SnGeSi₄C₄ (space group Cm) was studied in rMS-RPBEl (remark: doubtful: it includes the strain energy of another functional's geometry), where its ΔE_mix vs. Cm SnGeSi₈ and Cm SnGeC₈ equals -311.9 meV/atom. Within r²SCAN, neutral Ge on the Si site (Ge_Si) (next to 2 Ge and 2 Si) in SnGeSi₄ (space group I4̄m2) (30-atom simulation cell) is found to have an average displacement of first-nearest-neighbor atoms away from the defect site of 0.041 Å and a maximum atomic displacement in the host lattice of 0.042 Å. The (001) surface plane of pyrite-type GeN₂ (film thickness 11.7 Å) was studied in r²SCAN, where its E_vac − E_CBM equals 3.58 eV. Within HSE06, the (0001) surface plane of Cu₃In (space group P6₃/mmc) (film thickness 6.4 Å) is found to have a density of states within about 0.2 eV of the Fermi energy of 0.309 states/eV per atom. Within PBEsol, NbMnRh₆ (space group P4/mmm) is found to have a density of states within about 0.4 eV of the Fermi energy of 0.933 states/eV per atom, a spin polarization P close to the Fermi level of 23.97 % and a largest single-site spin moment (m_max) of 3.172 μB. The (001) surface plane of SrAgBi (space group Pnma) (film thickness 12.7 Å) was studied in PBEsol (remark: doubtful), where its vacuum work function equals 2.46 eV. LaPu₂B₆C₃ (space group R3̄m) was studied in PBEsol+SOC (remark: not the ground state), where its magnetic moment per atom equals 0.66 μB/atom. Within HSE06, the (110) surface plane of TiIn (space group Pmma) (film thickness 10.2 Å) is found to have a density of states within about 0.2 eV of the Fermi energy of 0.583 states/eV per atom.